Simulation summary

Formula & Space group & Functional & Calculated absorption onset relative to the band gap [eV] & Direct optical absorption onset E$_{onset}$ at 10 μm⁻¹ [eV] & Direct optical absorption coefficient α at λ = 589 nm [per μm] & η$_{max}$ of an ideal 0.5 μm thick solar cell (direct transitions only) [%] \\
\hline
Eu3SnI8 & R-3m & r2SCAN+rVV10 shifted to the HSE06 gap & 0.70 & 4.93 & 0.13 & 8.1 \\